DFT results

Sc3Tl in Pm-3m, (111) surface | r2SCAN (remark: on (111), next to Sc) | r2SCAN E_act for NH3_ads dissociation: 0.45 eV | E_ads(dissociated NH3, adjacent fragments, r2SCAN): -3.23 eV